- ZrB2 (space group P6/mmm), AlB2-type structure, in shear on (10-11) along [-12-10], other stresses relaxed: DFT (r2SCAN) d_min(Zr–B) at peak stress (neighbor pairs of the unstrained lattice) 2.4 Å, maximum Zr–B bond length at peak stress (bonds as defined in the unstrained crystal) 3.00 Å, shortest B–B bond length at peak stress among bonds present in the unstrained crystal 1.68 Å, length of the longest original B–B bond at the stress maximum 2.04 Å